Calculated properties

At the rVV10 level, rhombohedral Ga1 In1 O6 Sc2 (R3) shows a calculated band gap of 2.85 eV. At the SevenNet-l3i5 (machine-learned potential) level, Sn3Ge2Si (P3m1) shows an atomic volume of 28.8 Å³/atom. According to GGA-PBE, FeB-type titanium monosilicide(001) (7.5 Å thick film) has a WF of 4.06 eV. According to GGA-PBE, monoclinic Mo2 Ni2 W1(100) (C2/m) (7.9 Å thick film) has a surface formation energy of 2.74 J/m^2. At the GGA-PBE level, the neutral point defect Si_i in monoclinic Co4 Ge1 Si5 Zr6 (Cm) (cell size N_atoms = 48) shows a DOS near EF (about ±0.4 eV) of 0.695 states/eV per atom. At the HSE06@PBE level, rhombohedral Mg2 O8 Pt3(0001) (R-3m) (9.7 Å thick film) shows a calculated Eg (direct) of 3.539 eV. According to GGA-PBEsol, the (11-20) surface of trigonal BaSi2 (P-3m1) (6.1 Å film) has a DOS near EF (about ±0.2 eV) of 0.528 states/eV per atom. At the HSE06@PBE level, the (11-20) surface of ferroelectric LiNbO3 (R3c) (7.8 Å film) shows an EA of 3.42 eV. In experiments on LiNbO3 (R3c), the electron affinity is 1.5 eV. According to PBE+rVV10L, an ultrathin sheet of molybdomenite (lead selenite) (2 ML) has a calculated Eg (direct) of 3.115 eV. Experimentally, bulk PbSeO3 (P21/m) has a band gap of 3.17 eV. According to r²SCAN, the point defect W_Sc in B2 ScCu (Pm-3m) (1 of 16 replaced) has a substitutional energy of 2.36 eV. According to MACE-MPA-0 (machine-learned potential), 2-manganese tetraphosphide(010) (10.7 Å thick film) has a surface formation energy of 0.76 J/m^2. According to GGA-PBEsol, the point defect W_Mo in trigonal Mo1 N2 Ta1 (P-3m1) (1 of 9 replaced) has a substitutional energy of 0.39 eV.